Calculated properties

| crystal | functional | remark | result |
|---|---|---|---|
| TaRh3 on GaP(001) | r²SCAN | - | specific interfacial energy -0.07 J/m^2 |
| Ti3Sb on ZnTe(110) | r2SCAN with HSE06 band edges | this method failed its lab check | Schottky barrier height for electrons 1.00 eV; Schottky barrier height for holes 0.95 eV |
| Ta3Co on zirconia | r²SCAN | a learned potential made the glass; this method failed a lab check: effective work function on HfO₂ | metal gate effective work function 4.010 eV |
| monoclinic aluminum niobate (001) with a tetragonal Nb4N5(100) overlayer | r2SCAN+rVV10 | this method failed a lab check: work of separation | work of separation 1.05 J/m^2 |
| strontium zirconate/Pb0.5Sr0.5ZrO3 heterostructure, strained to Pb0.5Sr0.5ZrO3 (001) | a dielectric-dependent hybrid + SOC | this method failed a lab check: barrier for electrons | ΔE_c (Pb0.5Sr0.5ZrO3 relative to SrZrO3) -0.380 eV |
| tetragonal tin(101) with an orthorhombic platinum digermanide (110) overlayer | r2SCAN+rVV10 | - | work of separation 1.29 J/m^2; shortest interfacial contact distance 2.72 Å; work function of PtGe2 minus that of Sn 0.23 eV |
| Pm-3n W(110) on P42/ncm AuI(001) | r2SCAN+rVV10 | - | shortest interfacial contact distance 2.66 Å; interface dipole -0.28 eV |
| rhodium(001)/polar orthorhombic hafnia-type zirconia(210) stack | r2SCAN+rVV10 | - | separation between the metal and substrate slabs 1.64 Å |
| hexagonal dihafnium sulfide (0001) contact to monoclinic niobium pentoxide (100) | r2SCAN+rVV10 with HSE06 band edges | this method failed a lab check: a barrier's change between two metals on one substrate | Schottky barrier height for electrons 0.70 eV; Schottky barrier height for holes 3.41 eV |
| Al0.1875Ga0.8125As0.0625Sb0.9375/In0.8125Al0.1875As0.75Sb0.25 heterostructure, strained to In0.9375Ga0.0625As (001) | HSE06 + SOC | - | ΔE_c (In0.8125Al0.1875As0.75Sb0.25 relative to Al0.1875Ga0.8125As0.0625Sb0.9375) -0.713 eV; ΔE_v (Al0.1875Ga0.8125As0.0625Sb0.9375 relative to In0.8125Al0.1875As0.75Sb0.25) 0.358 eV; calculated band gap E_g of Al0.1875Ga0.8125As0.0625Sb0.9375 0.796 eV; calculated band gap E_g of In0.8125Al0.1875As0.75Sb0.25 0.441 eV |
| cubic lanthanum tristannide (111) contact to trigonal CuScS2(11-20) | r2SCAN+rVV10 with HSE06 band edges | this method failed a lab check: a barrier's change between two metals on one substrate | Schottky barrier height for electrons 0.74 eV; Schottky barrier height for holes 1.11 eV |
| gallium nitride (000-1) contacted by TiIr | r2SCAN with HSE06 band edges | this method failed its lab check | Schottky barrier height for electrons 0.55 eV; Schottky barrier height for holes 2.60 eV |
| BiI3 on PtSeTe | r2SCAN+rVV10 | - | binding energy E_b 10.83 meV Å⁻²; separation between the two sheets 3.838 Å; interface dipole 0.004 eV |
| LaGa2 on AlP(110) | r²SCAN | - | specific interfacial energy 0.51 J/m^2 |
| cubic zirconium oxysulfide (100)/monoclinic Ba2ZnO3(001) interface | r2SCAN+rVV10 with HSE06 band edges | - | ΔE_v (ZrOS relative to Ba2ZnO3) 0.73 eV; ΔE_c (ZrOS relative to Ba2ZnO3) -0.26 eV |
| Fm-3m Au(111) on Cmcm InPO4(011) | r2SCAN+rVV10 | - | shortest interfacial contact distance 2.27 Å |